Formula & Space group & Case & Functional & Remark & Result \\
\hline
interstitial H near the interface of pseudomorphic Ge on Si(001) & - & 4.1 Å into the Si from interface 1, bonded to 2 Si at charge +1, bonded to 1 Si at charge -1 & hybrid DFT (HSE06) & one site in one model; one charge is only metastable; its depth differs with its charge; this method missed its lab check & transition level above valence band of Ge (+1/0) -0.02 eV; transition level below conduction band of Ge (+1/0) 0.46 eV; transition level above valence band of Si (+1/0) 0.95 eV; transition level below conduction band of Si (+1/0) 0.18 eV; transition level above valence band of Ge (+1/-1) -0.18 eV; transition level below conduction band of Ge (+1/-1) 0.62 eV \\
amorphous HfO$_{2}$ film on amorphous InGaZn$_{4}$O$_{7}$ & - & Si on Zn's site with added H (charge +3; 3.7 Å into the amorphous InGaZn4O7 from the interface; nearest its centre are H at 1.4 Å, Si at 1.4 Å and O at 1.6 Å) in a stack & PBEsol on HSE06 geometries & atoms' shifts narrowly missed their lab check; one small model of the interface; includes a wider rearrangement of the stack & initial-state O 1s binding-energy shift caused by the defect (one atom 1.6 Å from the defect's centre) 1.54 eV; initial-state O 1s binding-energy shift caused by the defect (one atom 1.9 Å from the defect's centre, the lower in value of 2 sorts there) 0.61 eV; initial-state O 1s binding-energy shift caused by the defect (one atom 1.9 Å from the defect's centre, the higher in value of 2 sorts there) 0.90 eV; initial-state O 1s binding-energy shift caused by the defect (one atom 2.0 Å from the defect's centre) 1.66 eV; initial-state In 3d binding-energy shift caused by the defect (one atom 2.4 Å from the defect's centre) 0.93 eV; initial-state O 1s binding-energy shift caused by the defect (one atom 2.6 Å from the defect's centre) 0.47 eV \\
W on Hf's site near the interface of amorphous HfO2 on monolayer WS2 & - & 2.2 Å into the amorphous HfO2 from interface 1, at a site bonded to 7 O & r²SCAN+rVV10 & one site in one model; a metastable level in HSE06; the defect moves or rebonds away from this site; the same calculation in HSE06 missed its lab check & transition level above valence band of monolayer WS2 (0/-1) 1.69 eV \\
gas-phase dissociation MnCp(CO)2(NCMe) → MnCp(CO)2 + MeCN & - & NCMe: acetonitrile & B2GP-PLYP-D3(BJ)//ωB97X-D3(BJ) & not checked against measurements; the double hybrid and the other functionals disagree; a ground state's spin is unsure; spin-contaminated & bond dissociation energy at 0 K 2.06 eV \\
wurtzite AlN & P63mc & O on N's site next to Sc on Al's site, charge -1 & DFT (r2SCAN) & such values missed their lab check & initial-state N 1s binding-energy shift from the perfect crystal (one atom 2.5 Å from the defect's centre) -1.02 eV; initial-state N 1s binding-energy shift from the perfect crystal (mean over 2 atoms 2.9 Å from the defect's centre) -0.69 eV; initial-state N 1s binding-energy shift from the perfect crystal (mean over 2 atoms 3.1 Å from the defect's centre) -0.92 eV; initial-state N 1s binding-energy shift from the perfect crystal (one atom 3.4 Å from the defect's centre) -0.59 eV; initial-state N 1s binding-energy shift from the perfect crystal (mean over 2 atoms 3.5 Å from the defect's centre) -0.23 eV; initial-state N 1s binding-energy shift from the perfect crystal (one atom 4.5 Å from the defect's centre) -0.60 eV \\
AlSb (space group F-43m) doped with O to 1.1×10²¹ cm⁻³ (6.25% substitution of Sb) & - & neutral dopant superlattice, lattice fixed at the undoped r2SCAN+rVV10 value, 3m site, without SOC & DFT (r2SCAN) & not checked against measurements & calculated mean energy of the lowest majority-spin impurity band in the gap (above the valence band edge) 0.37 eV; calculated bottom of the lowest majority-spin impurity band in the gap (above the valence band edge) 0.08 eV; calculated top of the lowest majority-spin impurity band in the gap (above the valence band edge) 0.46 eV; filling of the lowest majority-spin impurity band in the gap 100 %; share on O of the lowest majority-spin impurity band in the gap 7 %; share on O's neighbors of the lowest majority-spin impurity band in the gap 26 % \\
aqueous-phase reaction between CH$_{3}$C(O)OOH and SiH$_{2}$(NH$_{2}$)(SiH$_{3}$) forming CH$_{3}$COOH and SiH$_{2}$(NH$_{2}$)(OSiH$_{3}$) & - & undissociated solutes at 1 mol L⁻¹ in pure water, no explicit solvent molecules & LC-ωPBE-D3(BJ)/SMD//B3LYP-D4 & checked against only a few measurements & Gibbs energy of reaction at 25 °C -527.2 kJ/mol \\
elemental silicon & Fd$\bar{3}$m & Si-site Ir impurity at the Frank partial bounding an extrinsic stacking fault, Burgers vector 1/3⟨111⟩, line along ⟨110⟩, fault plane (111), core structure: 5/7 ring, with every atom fourfold, one defect per 15.4 Å of line & HSE06 on r²SCAN geometries & the same calculation in r2SCAN missed its lab check & binding energy to the dislocation (positive if they attract, Fermi level at mid-gap, charge -1 at the core and +1 in the bulk) 1.22 eV; binding energy to the dislocation (positive if they attract, charge +1) 1.01 eV; binding energy to the dislocation (positive if they attract, charge 0) 1.18 eV; binding energy to the dislocation (positive if they attract, charge -1) 1.60 eV \\
pre-reactive complex for the protonolysis reaction AlF$_{3}$ + HBr → AlBrF$_{2}$ + HF in the gas phase & - & spin singlet & ωB97X-D3(BJ) & - & H-F distance (bond that the reaction forms) 2.67 Å; H-F Mayer bond order (bond that the reaction forms) 0.00 \\
GeS$_{2}$ with an amorphous structure & - & reaction S-S + HCl → S-Cl + H-S of one molecule with one S-S bond, at one 2.06 Å bond picked for a low transition state, with the attacked S bonded to 1 S and 1 Ge, and the leaving S to 2 S at an angle of 107° to the bond & r²SCAN on r²SCAN+rVV10 geometries & the same calculation in r2SCAN+rVV10 missed its lab check on reaction energies; a learned potential made the glass & reaction energy (from the free gas and the empty glass, negative if favourable) 1.22 eV \\
an O vacancy near the interface of HfO2/SiO2 on Si(001) (model 2) & - & 3.7 Å into the amorphous HfO2 from interface 3, the second interface of SiO2 with HfO2, at a site bonded to 3 Hf, Fermi level at the VBM of Si, against O2 molecules & hybrid DFT (HSE06) & one site in one model; a lower structure may be missing; not checked against measurements & formation energy (charge +2) 3.70 eV \\
sapphire (aluminium oxide) & - & La$_{\mathrm{Al}}$–Va$_{\mathrm{O}}$ center, charge +1, spin 1/2, about C1 symmetry, nucleus: Al with 5 O at 1.81 to 1.96 Å, with the most spin & PBEsol on HSE06 geometries & - & quadrupole coupling eQVzz/h of ²⁷Al 2.80 MHz; net spin on the atom (in its Voronoi cell) 0.246 electrons \\